Simulation summary

At the GGA-PBEsol level, neutral V(Al) in La2FeAlO6 [No. 148] (40-atom cell) (remark: not the ground state) shows a net spin magnetisation per cell of 17 μB and a highest spin magnetic moment among all atomic sites of 4.149 μB.
At the GGA-PBE level, a neutral Zn vacancy in ZnCd2SSe2 [Cm] (30-atom cell) (remark: doubtful) shows a net spin magnetisation per cell of 0.389 μB and a highest spin magnetic moment among all atomic sites of 0.036 μB.
At the RPBE level, a neutral Al interstitial in Al3AsSb2 [P-4m2] (24-atom cell) (remark: doubtful) shows a net spin magnetisation per cell of 0.000 μB and a highest spin magnetic moment among all atomic sites of 0.000 μB.
At the TASK level, N(O) (site 2 of 3) in θ-Al2O3 [No. 12] (16.7% N) shows a net spin magnetisation per cell of 1 μB and a highest spin magnetic moment among all atomic sites of 0.322 μB.